DFT results

Task: estimate the r2SCAN result for substitutional H on the O site in LiNbO3-type lithium tantalate.
Answer: shortest H–Ta bond length, q = 0 1.97 Å and off-center displacement of H (charge state 0) 0.06 Å

Q: What does RPBE + harmonic transition-state theory on rescaled r2SCAN geometries and vibrations give for He interstitial migration in cubic Rh (rhodium metal) (#225) (at 1 bar He, assuming a dilute solution and no compound formation) (remark: not checked against measurements; rough, as the barrier is comparable to kT)?
A: The log10 P (permeability in atoms/m/s, T = 100 °C) is -55.9, the log10 P (permeability in atoms/m/s, T = 400 °C) is -23.8 and the log10 P (permeability in atoms/m/s, T = 800 °C) is -8.9.

Task: estimate the r2SCAN molecular dynamics result for one impact of a neutral 25 eV He atom on clean W(100) surface (incidence along the surface normal, impact parameters of 1.65 Å and 1.80 Å with respect to two first-layer W atoms, surface temperature 0 K, depth counted downward from the top host atom) (remark: one trajectory, not a mean).
Answer: projectile kinetic energy E_k at time 0.4 fs 24.93 eV, projectile kinetic energy E_k at time 2.3 fs 24.74 eV, projectile kinetic energy E_k at time 4.1 fs 24.28 eV, projectile kinetic energy E_k at time 6.1 fs 23.24 eV, projectile kinetic energy E_k at time 8 fs 21.06 eV and projectile kinetic energy E_k at time 10.1 fs 17.27 eV

Q: What does rev-vdW-DF2 give for Ni(CH2CHCH2)2(ads) → Ni(CH2CHCH2)(CH2CCH2)(ads) + H(ads) on Si-terminated NiSi2(111) (remark: this method missed its lab check; the barrier may be too low, as DFT didn't follow the whole path)?
A: The forward activation barrier from the adsorbed reactant is 1.43 eV and the E_TS relative to the gas-phase reactant is -1.47 eV.

Q: What does ωB97M-V//ωB97X-D3(BJ) give for the gas-phase DEA pathway from W(OH)2 to the fragment anion OH⁻ and its neutral counterpart W(OH) (remark: not checked against measurements; a ground state's spin is unsure)?
A: The thermodynamic threshold (T = 0 K) is 3.73 eV.

Q: What does r2SCAN give for O at a vacancy trap on the Ti sublattice of hexagonal Ti5Si3 (pentatitanium trisilicide) (#193) (most stable of the nonequivalent Ti vacancy sites, O neighboring 5 Ti)?
A: The smallest ħω of the three localized O modes in a rigid host lattice is 45 meV, the O vibrational energy ħω (middle of three modes, frozen host lattice) is 48 meV and the ħω_max of the three O modes (fixed host) is 51 meV.

Q: What does PBEsol on HSE06 geometries give for interstitial Au in α-quartz silicon dioxide (#154) (charge +2, spin 1/2, about C2 symmetry, nucleus: Si with 4 O at 1.59 to 1.66 Å, 3.33 Å from the atom with the most spin, mean of 2 alike)?
A: The Voronoi spin population of the atom is 0.000 electrons.

Task: estimate the rev-vdW-DF2 result for the reaction Ta(N(CH3)2)2(NH3)* → Ta(N(CH3)2)2(NH2)* + H* on N-terminated ε-TaN(10-11).
Answer: d_TS(N-H), breaking bond 1.49 Å, abs(ν_imag) at the TS, rigid slab 954 cm⁻¹, q_ads(TS), net Bader charge 0.12 e and zero-point energy contribution to the forward activation barrier -0.16 eV